First-principles data

We ran r²SCAN on Ge substituting for Sn in Ca6Sn2NF in I4/mmm (1 in 6) and found that its substitution energy is 0.52 eV.
When Cr_{Mo} (next to 2 Mo, 4 Nb and 2 Ti) in TiNb2Mo5 intermetallic in I4/mmm, No. 139 (20% Cr doping) is calculated with r²SCAN, the lattice parameter a is 6.306 Å, the unit-cell edge length c is 6.308 Å, the mean dopant-site bond length (CN = 8) is 2.731 Å and the relative change in volume per atom is -2.849 %.
When V_{K} (q = 0) in francium potassium silver antimonide Fr3K2AgSb2 in R-3m, No. 166 (32-atom host supercell) is calculated with PBEsol (remark: doubtful), the cell spin magnetic moment is 0.235 μ_B and the maximum local spin moment is 0.016 μ_B.
We ran mBEEF on the AsIrTe(001) surface in P213, No. 198 (12.3 Å thick film) and found that its VBM depth below vacuum is 5.21 eV.